How well do first-principles methods describe K2NiF4-type Rb2NiF4?

Lattice constant c: calculated: DFT-r2SCAN 13.69 Å; DFT-PBEsol 13.6 Å | expt.: 13.71 Å (tetragonal, X-ray powder diffraction)
Néel temperature: calculated: r2SCAN+U 69 K; r2SCAN+U fit to orders, Monte Carlo 70 K | expt.: 90 K
Lattice constant a: calculated: DFT-PBEsol 4.061 Å; DFT-r2SCAN 4.075 Å | expt.: 4.087 Å (tetragonal, X-ray powder diffraction)